| Crystal | Case | Functional | Remark | Solute-induced increase in specific grain boundary resistance [fΩ m²] | Specific resistance [fΩ m²] | ⟨R⟩, average electron reflection probability [%] | Area-normalised Landauer conductance, G/A [×10¹⁵ S/m²] |
|---|---|---|---|---|---|---|---|
| Ni at the Σ19 (331)[1-10] symmetric tilt grain boundary in fcc Cu | on Cu sites, solute coverage 3.59 atoms/nm² | LAK + Landauer transport | the same calculation in r2SCAN missed its lab check on pure metals' clean boundaries; the solute hardly binds there; the solute's site lies off the boundary plane; may not be converged | 0.029 | 0.293 | 25.3 | 0.8624 |
| C impurity in a Σ5(001) twist boundary of FCC Ir | at interstitial sites, 1.35 atoms nm⁻² of solute | PBEsol + Landauer transport | the same calculation in r2SCAN missed its lab check on pure metals' clean boundaries; may not be converged | -0.003 | 0.597 | 54.9 | 0.9197 |
| Cu solutes at the symmetric Σ3 (111)[1-10] tilt boundary in bcc W | at interstitial sites, 5.75 atoms nm⁻² of solute | LAK + Landauer transport | the same calculation in r2SCAN missed its lab check on pure metals' clean boundaries; may not be converged | -0.53 | 1.15 | 45.8 | 0.3999 |
| Sc at the Σ13(431)[-111] symmetric tilt GB in bcc Mo | on Mo sites, solute coverage 0.99 atoms/nm² | LAK + Landauer transport | the same calculation in r2SCAN missed its lab check on pure metals' clean boundaries; may not be converged | 0.020 | 0.883 | 50.2 | 0.5683 |
| Σ11 (113)[1-10] symmetric tilt grain boundary in L1₂ Al3Sc with Mg at the Sc site | solute coverage 0.9 atoms/nm² | LAK + Landauer transport | the same calculation in r2SCAN missed its lab check on pure metals' clean boundaries; may not be converged | -0.090 | 1.68 | 49.0 | 0.2910 |
| Ag at the Σ9 (221)[1-10] symmetric tilt grain boundary in fcc Rh | substituting for Rh, 1.15 solute atoms per nm² | r²SCAN + Landauer transport | this method missed its lab check on pure metals' clean boundaries; may not be converged | 0.025 | 0.429 | 49.2 | 1.146 |
| Mn substituting for Al at the Σ7 (321)[-111] symmetric tilt grain boundary in CsCl-type RuAl | 3.0 solute atoms per nm² | r²SCAN + Landauer transport | this method missed its lab check on pure metals' clean boundaries; the solute hardly binds there; the solute's site lies off the boundary plane; what a magnetic solute adds depends strongly on the functional; may not be converged | 0.44 | 1.56 | 68.1 | 0.4366 |